DFT results

Compound	Space group	Theory	Result	experiment
KAuP2	C2/c	r2SCAN shifted to the HSE06 gap	long-wavelength refractive index 2.78; ε∞ 7.71; refractive index n (λ = 589 nm) 3.14; birefringence in the long-wavelength limit 0.685; optical anisotropy Δn (589 nm) 0.999; direct absorption edge (α = 1 μm⁻¹) 1.63 eV	-
CaSO4	I41/a	r2SCAN shifted to the HSE06 gap	long-wavelength refractive index 1.67; ε∞ 2.80; refractive index n (λ = 589 nm) 1.69; birefringence in the long-wavelength limit 0.016; optical anisotropy Δn (589 nm) 0.016; Abbe value 83	CaSO4 (anhydrite): refractive index 1.576 (at 589 nm, anisotropic crystal); CaSO4 (anhydrite, Cmcm): electronic permittivity 2.5 (polycrystal, at optical frequencies), size of the birefringence 0.044 (single crystal, average value for the natural mineral)
Li2CaCeF8	I-4	r2SCAN shifted to the HSE06 gap	long-wavelength refractive index 1.56; ε∞ 2.45; refractive index n (λ = 589 nm) 1.59; birefringence in the long-wavelength limit 0.032; optical anisotropy Δn (589 nm) 0.037; Abbe value 32	-
Ag5Ni2F12	C2/m	r2SCAN+U shifted to the HSE06 gap	long-wavelength refractive index 2.26; ε∞ 5.09; refractive index n (λ = 589 nm) 1.79; birefringence in the long-wavelength limit 0.627; optical anisotropy Δn (589 nm) 0.827; direct absorption edge (α = 1 μm⁻¹) 1.51 eV	-